First-principles data

polar orthorhombic (Pca21) HfO2 with Sc on 6.25% of the cation sites and compensating vacancies on 1.56% of the O sites, (001) film at 0% biaxial strain, one quasi-random Hf30Sc2O63 cell | r²SCAN+rVV10 | volume per cation site 33.14 Å³ | mean polar displacement of the anions from their fluorite sites 0.273 Å | mean in-plane stress (positive if tensile) 0.1 GPa
layered hexagonal (held flat) ZnO with Mg on 33.3% of the cation sites, clamped to the wurtzite phase's (0001) plane at -1% biaxial strain, one quasi-random Zn32Mg16O48 cell | r²SCAN+rVV10 | volume per cation site 20.70 Å³ | c/a ratio 1.450 | mean in-plane stress (positive if tensile) -22.6 GPa
wurtzite-structure AlN containing 16.7 at.% calcium and 16.7 at.% hafnium relative to total cations, (0001) film at +2% biaxial strain, one quasi-random Al32Ca8Hf8N48 cell | r²SCAN+rVV10 | volume per cation site 24.64 Å³ | c/a ratio 1.495 | mean internal parameter u 0.3993 | mean in-plane stress (positive if tensile) 5.3 GPa
polar orthorhombic (Pca21) HfO2, (011) film at +3% biaxial strain, uniform polarization reversal through the tetragonal structure | r²SCAN+rVV10 (remark: the tetragonal structure is distorted) | volume per cation site (at the transition state) 34.46 Å³ | calculated band gap (at the transition state) 5.2 eV
polar orthorhombic Hf0.5Zr0.5O2 (space group 29) with cation-site Y at 6.25% and compensating O vacancies on 1.56% of the O sublattice, (001) film at -1% biaxial strain, one quasi-random Hf15Zr15Y2O63 cell, uniform polarization reversal with the polar and spacer layers swapping roles | r²SCAN+rVV10 | volume per cation site (at the transition state) 33.39 Å³ | calculated band gap (at the transition state) 4.1 eV
wurtzite GaN with B on 4.17% of the cation sites, (0001) film at -1% biaxial strain, one quasi-random Ga46B2N48 cell, lowest unconstrained path found for polarization reversal in 48 formula units | r²SCAN+rVV10 | volume per cation site (at the transition state) 22.18 Å³ | c/a ratio (at the transition state) 1.688 | calculated band gap (at the transition state) 2.5 eV
polar orthorhombic (Pca21) HfO2 with Zr on 25% of the cation sites, stress-free, one quasi-random Hf24Zr8O64 cell | r²SCAN+rVV10 | volume per cation site 33.30 Å³ | mean polar displacement of the anions from their fluorite sites 0.288 Å
erbium-doped GaN, hexagonal BN-like polymorph with planarity enforced, 4.17% cation-site doping, stress-free, one quasi-random Ga46Er2N48 cell | r²SCAN+rVV10 | volume per cation site 22.59 Å³ | c/a ratio 1.411
wurtzite Al0.75Sc0.25N with Zn on 6.25% of the cation sites and compensating vacancies on 2.08% of the N sites, stress-free, one quasi-random Al33Sc12Zn3N47 cell | r²SCAN+rVV10 | volume per cation site 22.81 Å³ | c/a ratio 1.556 | mean internal parameter u 0.3900
wurtzite GaN with Zn on 16.7% of the cation sites and Ti on 16.7% of the cation sites, stress-free, one quasi-random Ga32Zn8Ti8N48 cell, uniform polarization reversal through the layered hexagonal structure | r²SCAN+rVV10 | volume per cation site (at the transition state) 22.33 Å³ | c/a ratio (at the transition state) 1.377 | calculated band gap (at the transition state) 1.0 eV
polar orthorhombic ZrO2 (space group 29) with cation-site Y at 6.25% and compensating O vacancies on 1.56% of the O sublattice, clamped to the polar phase's (111) plane at +2% biaxial strain, in its own lowest orientation, one quasi-random Zr30Y2O63 cell | r²SCAN+rVV10 | volume per cation site 34.99 Å³ | mean in-plane stress (positive if tensile) 5.8 GPa
tetragonal (P42/nmc) ZrO2 with Zn on 3.12% of the cation sites and Mo on 3.12% of the cation sites, stress-free, one quasi-random Zr30ZnMoO64 cell | r²SCAN+rVV10 | volume per cation site 33.58 Å³
layered hexagonal (held flat) Al0.67Sc0.33N with Hf on 18.8% of the cation sites and compensating vacancies on 6.25% of the cation sites, stress-free, one quasi-random Al20Sc16Hf9N48 cell | r²SCAN+rVV10 | volume per cation site 23.69 Å³ | c/a ratio 1.246
polar Pca2₁ phase of Hf0.5Zr0.5O2 with 12.5 cat.% Gd and 12.5 cat.% Nb, stress-free, one quasi-random Hf12Zr12Gd4Nb4O64 cell, uniform polarization reversal through the tetragonal structure | r²SCAN+rVV10 (remark: 4f levels left out) | volume per cation site (at the transition state) 34.26 Å³ | calculated band gap (at the transition state) 3.6 eV
polar orthorhombic (Pca21) ZrO2 with Gd on 6.25% of the cation sites, Ti on 3.12% of the cation sites and compensating vacancies on 1.56% of the O sites, stress-free, one quasi-random Zr29Gd2TiO63 cell, uniform polarization reversal with the polar and spacer layers swapping roles | r²SCAN+rVV10 (remark: 4f levels left out) | volume per cation site (at the transition state) 34.18 Å³ | calculated band gap (at the transition state) 3.2 eV
zinc blende ZnO with Mg on 41.7% of the cation sites, stress-free, one quasi-random Zn28Mg20O48 cell | r²SCAN+rVV10 | volume per cation site 23.43 Å³